Simulation summary

## p(2×1)-O/Mo(110) (0.5 ML, threefold hollow), C atom (bonded to H, 2 C and Zr; one of 5 alike) of intact adsorbed ZrCp(NMe2)3, coverage 0.89 per nm²
r²SCAN on r²SCAN+rVV10 geometries results
remark: at best metastable, as a reacted form is lower; a charge-transfer final state, so the main line may lie higher
Bader charge of C (with the core hole, counting its charge): -1.30 e
adsorbate's gain of Bader electrons with the core hole (which overstates the charge transfer): 0.72

## LaCuPb (P63/mmc), r2SCAN structure
HSE06 hybrid DFT results
ballistic conductance per area (across the (0001) plane): 0.0905 ×10¹⁵ S/m²
ballistic conductance per area (across the (10-10) plane): 0.139 ×10¹⁵ S/m²
ballistic conductance per area (across the (11-20) plane): 0.144 ×10¹⁵ S/m²
ballistic conductance per area (across the (10-11) plane): 0.137 ×10¹⁵ S/m²

## the aqueous reaction HOCl + SiH2(SiH3)2 → HCl + SiH(OH)(SiH3)2, undissociated molecules at 1 mol/L in pure water, no explicit solvent
DLPNO-CCSD(T)/CBS//B3LYP-D4 plus ωB97M-V/SMD solvation results
remark: checked against only a few measurements
Gibbs energy of reaction at 25 °C: -319.0 kJ/mol

## gaseous WCl2(OH)⁻, triplet, anion of: dichloro(hydroxo)tungsten
B2GP-PLYP-D3(BJ)//ωB97X-D3(BJ) results
remark: the singlet is spin-contaminated, so the true gap is probably about twice this; a ground state's spin is unsure
electronic energy of the singlet relative to the triplet: 0.39 eV

## reaction of aqueous OH⁻ with SiH(SiH3)2-F (a cluster model of Si after halogen etching) that breaks the Si-F bond, 3 further explicit waters, etchant at 1 mol/L, associative path
ωB97M-V/C-PCM//B3LYP-D4 results
remark: this method missed its lab check; rough, as its top isn't a saddle
Gibbs energy barrier at 25 °C (largest rise from the reactants or any minimum reached first): 35.8 kJ/mol
log10 of the Eyring rate per bond in s⁻¹ (25 °C, 1 mol/L of etchant): 6.5

## transition state of the gas-phase reaction RuCp2 + Si(NH2)4 → Ru(NH2)Cp + Si(NH2)3(cyclo[CHCHCHCHCH]), singlet path, step 1 of 2; second reactant: a molecular model of an amino group; surface modeled: silicon nitride
ωB97X-D3(BJ) results
remark: another of the model's groups binds in the highest saddle, which may lie too low
Ru-C distance (bond that the reaction breaks): 2.13 Å
Ru-C Mayer bond order (bond that the reaction breaks): 1.60
Si-N distance (bond that the reaction breaks): 1.88 Å
Si-N Mayer bond order (bond that the reaction breaks): 0.77
Ru-N distance (bond that the reaction forms): 2.12 Å
Ru-N Mayer bond order (bond that the reaction forms): 0.49

## CrB-type yttrium monosilicide (Cmcm)
r²SCAN + SOC results
remark: not checked against measurements
product ρλ of resistivity and mean free path (constant mean free path, along a): 58.6 ×10⁻¹⁶ Ω m²
product ρλ of resistivity and mean free path (constant mean free path, along b): 33.4 ×10⁻¹⁶ Ω m²
product ρλ of resistivity and mean free path (constant mean free path, along c): 8.21 ×10⁻¹⁶ Ω m²
product ρλ of resistivity and mean free path (constant mean free path, averaged over directions): 17.8 ×10⁻¹⁶ Ω m²

## the gas-phase ion-pair formation e⁻ + MoCl2(OMe) → MoCl2⁻ + OCH3⁺ (rearranged) + e⁻
PBE0-D3(BJ)//ωB97X-D3(BJ) results
remark: not checked against measurements
thermochemical threshold energy at 0 K: 8.70 eV